Simulation summary

According to AM05, AuCsSSe [Pmc2$_{1}$] (2 + 2 superlattice) has a calculated band gap of 1.02 eV.